Formula & Space group & Method & Result \\
\hline
Ba$_3$SnO & Imma & r2SCAN+rVV10 & states at the Fermi level per eV per atom of its element (Ba 5d) 0.028; states at the Fermi level per eV per atom of its element (Sn 5s) 0.00; states at the Fermi level per eV per atom of its element (Sn 5p) 0.017; states at the Fermi level per eV per atom of its element (O 2p) 0.00 \\
TiCo$_{10}$B$_3$ & Fm$\bar{3}$m & r2SCAN & states at the Fermi level per eV per atom of its element (Ti 3d) 0.42; states at the Fermi level per eV per atom of its element (Co 3d) 0.86; states at the Fermi level per eV per atom of its element (B 2p) 0.18 \\
La2Zr3Zn2 & R3m & r2SCAN & states at the Fermi level per eV per atom of its element (La 5d) 0.66; states at the Fermi level per eV per atom of its element (La 4f) 0.088; states at the Fermi level per eV per atom of its element (Zr 4d) 0.76; states at the Fermi level per eV per atom of its element (Zn 3d) 0.012 \\
LiAcNp$_2$N$_4$ & Cmcm & r2SCAN & states at the Fermi level per eV per atom of its element (Ac 6d) 0.052; states at the Fermi level per eV per atom of its element (Ac 5f) 0.010; states at the Fermi level per eV per atom of its element (Np 6d) 0.036; states at the Fermi level per eV per atom of its element (Np 5f) 0.25; states at the Fermi level per eV per atom of its element (N 2p) 0.037 \\
Nb2Pd8As & Immm & r2SCAN & states at the Fermi level per eV per atom of its element (Nb 4d) 1.11; states at the Fermi level per eV per atom of its element (Pd 4d) 0.20; states at the Fermi level per eV per atom of its element (As 4s) 0.033; states at the Fermi level per eV per atom of its element (As 4p) 0.31 \\
CrIrPt2 & P4mm & r2SCAN & states at the Fermi level per eV per atom of its element (Cr 3d) 0.48; states at the Fermi level per eV per atom of its element (Ir 5d) 1.03; states at the Fermi level per eV per atom of its element (Pt 5d) 0.60 \\
NiRu3P4 & Pm & r2SCAN & states at the Fermi level per eV per atom of its element (Ni 3d) 0.29; states at the Fermi level per eV per atom of its element (Ru 4d) 0.38; states at the Fermi level per eV per atom of its element (P 3p) 0.14 \\
Ni3Pt4Cu & Pmma & r2SCAN & states at the Fermi level per eV per atom of its element (Ni 3d) 1.16; states at the Fermi level per eV per atom of its element (Pt 5d) 0.65; states at the Fermi level per eV per atom of its element (Cu 3d) 0.27 \\
Co$_4$InAs$_3$ & Imm2 & r2SCAN & states at the Fermi level per eV per atom of its element (Co 3d) 0.56; states at the Fermi level per eV per atom of its element (In 5s) 0.018; states at the Fermi level per eV per atom of its element (In 5p) 0.090; states at the Fermi level per eV per atom of its element (As 4s) 0.023; states at the Fermi level per eV per atom of its element (As 4p) 0.13 \\
A15 Mo$_3$Sn & Pm$\bar{3}$n & r2SCAN & states at the Fermi level per eV per atom of its element (Mo 4d) 0.68; states at the Fermi level per eV per atom of its element (Sn 5s) 0.007; states at the Fermi level per eV per atom of its element (Sn 5p) 0.094 \\
LaRu$_2$Ga$_3$ & P6/mmm & r2SCAN & states at the Fermi level per eV per atom of its element (La 5d) 0.90; states at the Fermi level per eV per atom of its element (La 4f) 0.11; states at the Fermi level per eV per atom of its element (Ru 4d) 1.32; states at the Fermi level per eV per atom of its element (Ga 4s) 0.025; states at the Fermi level per eV per atom of its element (Ga 4p) 0.31 \\
Fe$_3$Ni$_3$Pt$_2$ & Pmmm & r2SCAN & states at the Fermi level per eV per atom of its element (Fe 3d) 0.41; states at the Fermi level per eV per atom of its element (Ni 3d) 0.61; states at the Fermi level per eV per atom of its element (Pt 5d) 0.19 \\
Ta$_3$Al$_5$ & Cmmm & r2SCAN & states at the Fermi level per eV per atom of its element (Ta 5d) 0.68; states at the Fermi level per eV per atom of its element (Al 3p) 0.14 \\
Ni$_{14}$GeSb & P4/mmm & r2SCAN & states at the Fermi level per eV per atom of its element (Ni 3d) 1.05; states at the Fermi level per eV per atom of its element (Ge 4s) 0.087; states at the Fermi level per eV per atom of its element (Ge 4p) 0.22; states at the Fermi level per eV per atom of its element (Sb 5s) 0.086; states at the Fermi level per eV per atom of its element (Sb 5p) 0.22 \\
Mg$_3$In$_8$ & C2/m & r2SCAN & states at the Fermi level per eV per atom of its element (In 5s) 0.14; states at the Fermi level per eV per atom of its element (In 5p) 0.32 \\
UFeGeN & P4/nmm & r2SCAN & states at the Fermi level per eV per atom of its element (U 6d) 0.23; states at the Fermi level per eV per atom of its element (U 5f) 1.59; states at the Fermi level per eV per atom of its element (Fe 3d) 0.93; states at the Fermi level per eV per atom of its element (Ge 4s) 0.017; states at the Fermi level per eV per atom of its element (Ge 4p) 0.27; states at the Fermi level per eV per atom of its element (N 2p) 0.037 \\
Mg$_{14}$AgGa & Amm2 & r2SCAN & states at the Fermi level per eV per atom of its element (Ag 4d) 0.036; states at the Fermi level per eV per atom of its element (Ga 4s) 0.078; states at the Fermi level per eV per atom of its element (Ga 4p) 0.47 \\
La$_2$NiCuC & P4/mmm & r2SCAN & states at the Fermi level per eV per atom of its element (La 5d) 1.05; states at the Fermi level per eV per atom of its element (La 4f) 0.11; states at the Fermi level per eV per atom of its element (Ni 3d) 0.72; states at the Fermi level per eV per atom of its element (Cu 3d) 0.11; states at the Fermi level per eV per atom of its element (C 2p) 0.30 \\
Nb$_7$Ir$_6$ & R$\bar{3}$m & r2SCAN & states at the Fermi level per eV per atom of its element (Nb 4d) 0.91; states at the Fermi level per eV per atom of its element (Ir 5d) 0.48 \\
Ca$_6$MgZn$_5$ & Cmmm & r2SCAN & states at the Fermi level per eV per atom of its element (Ca 3d) 0.65; states at the Fermi level per eV per atom of its element (Zn 3d) 0.005 \\
Sc$_3$PS$_2$ & Immm & r2SCAN & states at the Fermi level per eV per atom of its element (Sc 3d) 0.72; states at the Fermi level per eV per atom of its element (P 3p) 0.064; states at the Fermi level per eV per atom of its element (S 3p) 0.061 \\
Rh$_4$SiSb$_3$ & Pm & r2SCAN & states at the Fermi level per eV per atom of its element (Rh 4d) 0.42; states at the Fermi level per eV per atom of its element (Si 3p) 0.14; states at the Fermi level per eV per atom of its element (Sb 5s) 0.050; states at the Fermi level per eV per atom of its element (Sb 5p) 0.19 \\
Ga$_4$As$_3$N & P$\bar{4}$3m & r2SCAN & states at the Fermi level per eV per atom of its element (Ga 4s) 0.006; states at the Fermi level per eV per atom of its element (Ga 4p) 0.014; states at the Fermi level per eV per atom of its element (As 4s) 0.00; states at the Fermi level per eV per atom of its element (As 4p) 0.084; states at the Fermi level per eV per atom of its element (N 2p) 0.037 \\
Pd$_8$BiSb$_2$ & P$\bar{1}$ & r2SCAN & states at the Fermi level per eV per atom of its element (Pd 4d) 0.20; states at the Fermi level per eV per atom of its element (Bi 6s) 0.044; states at the Fermi level per eV per atom of its element (Bi 6p) 0.41; states at the Fermi level per eV per atom of its element (Sb 5s) 0.050; states at the Fermi level per eV per atom of its element (Sb 5p) 0.29 \\